Simulation summary

Crystal, Symmetry, Method, Mean clamped-ion dielectric constant, Long-wavelength index of refraction (isotropic average), Signed birefringence (nε − nω)
Cs2ThBr6, Fm-3m, HLE16, 2.507, 1.583, 0.000